GGA-PBEsol gives the band of the bend of OH bonded to Ga and In (the highest in wavenumber of 3 such; one mode per cell) at the reacting site before the step O-H* + O-SiH2(NEt2)* → (O)2SiH2* + HNEt2 (earlier: SiH2(NEt2)2 binds at O-H and loses NEt2 as HNEt2) on amorphous InGaZnO4 with 6.9 OH/nm² (slab model with a cell area of 1.2 nm²) (remark: not checked against measurements; one small patch, and a learned potential made the glass) an IR band intensity per simulation cell (electric field along the surface normal) of 17 km/mol.
rev-vdW-DF2 predicts that the band of the rock of CH3 bonded to N (mixed with the antisymmetric deformation of CH3 bonded to N; the highest in wavenumber of 3 such; 3 modes per cell) at the reacting site after the step Mg-O-H* + Hf(NMe2)4 → Mg-O-Hf(NMe2)3* + HNMe2 (earlier: MgCp2 binds at O-H and loses Cp as CpH, then H2O replaces the grafted group's Cp with OH, releasing CpH) on α-cristobalite SiO2(101) with 4.9 single silanols per nm² (1.6 nm² cell) (remark: not checked against measurements; the product may have lower forms) has an IR band intensity per simulation cell (electric field along the surface normal) of 23 km/mol.
GGA-PBEsol predicts that the band of the skeletal bend at Si bonded to C, N and two O (mixed with the skeletal bend at C bonded to two C and Si; skeletal bend at CH bonded to two C; the 2nd highest in wavenumber of 3 such; one mode per cell) at the reacting site after the step N-H* + SiPh(OMe)3 → N-SiPh(OMe)2* + MeOH on β-Si3N4(0001) with 6.0 NH2 and 6.0 NH per nm² (1.5 nm² cell) (remark: not checked against measurements; the product may have lower forms; less sure, as it couples to atoms that were held; rough, from few k-points) has an IR intensity per cell summed over both in-plane directions of 1.1 km/mol.
GGA-PBEsol predicts that the band of the Si-O stretch of O bonded to Hf and Si (mixed with the Hf-O stretch of O bonded to Hf and Si; one mode per cell) at the reacting site before the step O-H* + O-HfCl3* → (O)2HfCl2* + HCl (earlier: HfCl4 binds at O-H and loses Cl as HCl) on Si(100)-(2×1):H,OH (one of each per dimer, OH at the same end of every dimer in a row) (slab model with a cell area of 1.2 nm²) (remark: not checked against measurements) has an IR band intensity per simulation cell (electric field along the surface normal) of 61 km/mol.
GGA-PBEsol gives the band of the rock of CH3 bonded to Si (mixed with the antisymmetric Si-C stretch of CH3 bonded to Si; the 3rd highest in wavenumber of 3 such; 3 modes per cell) at the reacting site after the step SiMe3Cl → SiMe3* + Cl* on bare (-111) surface of monoclinic HfO2 (slab model with a cell area of 1.3 nm²) (remark: not checked against measurements; the product may have lower forms) an IR band intensity per simulation cell (electric field along the surface normal) of 1.0 km/mol.